Task: estimate the HSE result for a P dopant on a B site in tetragonal niobium ruthenium boride (Nb3Ru5B2) (space group P4/mbm) (1 in 8) (remark: doubtful).
Answer: ΔE_sub 0.74 eV

Q: What does N12 give for B substituting for Ga (site 2 of 2) in Ga3AlP2Sb2 (space group Cmm2) (1 in 12) (remark: doubtful: it includes the strain energy of another functional's geometry)?
A: The ΔE_sub is 1.40 eV.

Q: What does r2SCAN+SOC give for a Cd dopant on a Ga site in tetragonal platinum gallium phosphide (Pt5GaP) (space group P4/mmm) (1 in 4)?
A: The density of states within about 0.4 eV of the Fermi energy is 0.250 states/eV per atom.

Q: What does GGA-PBEsol give for a neutral Mn vacancy (site 2 of 2) in LaMn4Se8 (space group R-3m) (26-atom cell)?
A: The average outward breathing displacement of the defect's nearest neighbours is 0.079 Å and the maximum change in position of a host atom is 0.168 Å.

Q: What does DFT-LDA give for the (110) surface of MgZr3Ti2 (space group P4/mmm) (6.4 Å film)?
A: The density of states within about 0.2 eV of the Fermi energy is 1.569 states/eV per atom.

Q: What does GGA-PBEsol give for a Pb dopant on an Al site in trigonal ordered In0.5Al0.5B2N3 (space group P3m1) (1 in 4) (remark: doubtful)?
A: The total spin moment m_s of the cell is 0.135 Bohr magnetons and the highest spin magnetic moment among all atomic sites is 0.062 Bohr magnetons.

Q: What does HSE give for a (100) slab of tetragonal magnesium zinc selenide (MgZn2Se3) (space group I-4m2) (8.1 Å film)?
A: The calculated minimum direct band gap is 3.116 eV.

Q: What does WC give for monoclinic CdPb2TeSe2 (space group C2)?
A: The volume per atom is 28.5 Å³ per atom.

Task: estimate the HSE result for Cs2ZnSnTeSe3 (space group Cm).
Answer: Debye temperature from elastic wave velocities 141.3 K

Task: estimate the HSE result for a F dopant on an O site (3-fold site) in orthorhombic ZnNiGeO4 (space group Cmcm) (12.5% F) (remark: not the ground state).
Answer: calculated maximum gap around the Fermi energy 0.957 eV, calculated HOMO-LUMO gap 0.466 eV, total spin moment m_s of the cell 3 Bohr magnetons and highest spin magnetic moment among all atomic sites 1.759 Bohr magnetons

Task: estimate the HSE result for AgC4N3 (space group Ima2).
Answer: calculated maximum gap around the Fermi energy 4.671 eV and calculated HOMO-LUMO gap 4.671 eV

Q: What does HSE give for a Tl dopant on an In site (5-fold site) in triclinic Ca-Au-In compound CaAu2In2 (space group P-1) (1 in 12)?
A: The ΔE_sub is 0.52 eV.